Calculated properties

| crystal | case | method | remark | result |
|---|---|---|---|---|
| clean W(110) | (cyclopentadienyl)tris(dimethylamido)hafnium adsorbed on a full inhibitor layer of methanesulfonic acid (bound by MeSO3H → CH3SO3* + ½ H2; 6.1 per nm²), in-plane cell area 1.48 nm², pressure of the gas 10 Pa | transition-state theory on optB88-vdW//r2SCAN+rVV10 | not checked against measurements; with estimated vibrations | lg θ$_{eq}$ for molecular adsorption at 250 °C, with no reactions considered -6.3 |
| a-SiO$_{2}$ slab with 4.1 surface OH per nm² | MoO2Cl2 adsorbed on a full inhibitor layer of 2,2,6,6-tetramethyl-3,5-heptanedione (enol) (bound by Hthd + OH* → C11H19O2* + H2O; 1.4 per nm²), in-plane cell area 1.45 nm², pressure of the gas 10 Pa | transition-state theory on rev-vdW-DF2//r2SCAN+rVV10 | not checked against measurements; one patch of a glass that a learned potential made; the reference layer relaxed to a lower form; the slab has a lower form; with estimated vibrations | lg θ$_{eq}$ for molecular adsorption at 400 °C, with no reactions considered -10.4 |
| β-Si3N4(0001) with 6.0 OH and 6.0 NH per nm² | butanethiol adsorbed, 1.50 nm² cell, gas at 10 Pa | transition-state theory on optB88-vdW//r2SCAN+rVV10 | not checked against measurements; the slab has a lower form | lg θ$_{eq}$ for molecular adsorption at 250 °C, with no reactions considered -6.9 |
| a-Al$_{2}$O$_{3}$ slab with 7.2 surface OH per nm² | MoCl5 adsorbed on a full inhibitor layer of benzenethiol (bound by PhSH + OH* → C6H5S* + H2O; 2.7 per nm²), less one molecule per cell,, in-plane cell area 1.11 nm², pressure of the gas 10 Pa | transition-state theory on rev-vdW-DF2//r2SCAN+rVV10 | not checked against measurements; one patch of a glass that a learned potential made; the slab has a lower form; with estimated vibrations | lg θ$_{eq}$ for molecular adsorption at 400 °C, with no reactions considered -4.5 |